Simulation summary

Formula & Space group & Theory & cV(298 K) [J/g·K] \\
\hline
monoclinic RbAu(IO₃)₄ & C2, No. 5 & DFT-r2SCAN & 0.356 \\
orthorhombic Sr₆Co(CN₂)₂N₃ & P2₁2₁2, No. 18 & DFT-r2SCAN & 0.447 \\
monazite NdPO₄ & - & DFT-r2SCAN & 0.419 \\
monoclinic InNbO₄ & P2/c, No. 13 & DFT-r2SCAN & 0.418 \\
tetragonal ordered CaSe₀.₇₅S₀.₂₅ & P4/mmm, No. 123 & r²SCAN+rVV10 & 0.439 \\
monoclinic Mg₂Sn₃O₈ & C2/m, No. 12 & DFT-r2SCAN & 0.456 \\
tetragonal SrCu₂O₄ & I4₁/a, No. 88 & DFT-r2SCAN & 0.479 \\
orthorhombic MgSiP₂ & Pna2₁, No. 33 & DFT-r2SCAN & 0.724 \\
Cs2LiNbS4 & P-1 & r²SCAN+rVV10 & 0.367 \\
triclinic Mn(AsF₆)₂ & P1̄, No. 2 & r²SCAN+U+rVV10 & 0.669 \\
orthorhombic LaRhO₃ & - & DFT-r2SCAN & 0.346 \\
monoclinic AgCdInS₃ & Cm, No. 8 & r²SCAN+rVV10 & 0.321 \\
Ca2Al2SiO7 & P21 & DFT-r2SCAN & 0.746 \\
orthorhombic RbCdBr₃ & Pnma, No. 62 & r²SCAN+rVV10 & 0.280 \\
monoclinic Bi₂Hg₃S₂Cl₈ & C2/m, No. 12 & r²SCAN+rVV10 & 0.260 \\
orthorhombic K₂NiAs₂ & Cmcm, No. 63 & r²SCAN+rVV10 & 0.416 \\
tetragonal Rb₂Ba₆Sb₅HO & I4/mcm, No. 140 & r²SCAN+rVV10 & 0.219 \\
HfTi2S6 & P-31m & r²SCAN+rVV10 & 0.430 \\
tetragonal Na₂SnF₆ & P4₂/mnm, No. 136 & DFT-r2SCAN & 0.686 \\
monoclinic LaMoO₄F & C2/m, No. 12 & DFT-r2SCAN & 0.432 \\
hexagonal Tb(OH)₃ & - & DFT-r2SCAN & 0.521 \\
triclinic CuCo₂(PO₄)₂ & P1̄, No. 2 & r²SCAN+U & 0.585 \\
orthorhombic Ba₃Cu₂O₅ & Immm, No. 71 & DFT-r2SCAN & 0.357 \\
RhSeF & P3m1 & r²SCAN+rVV10 & 0.337 \\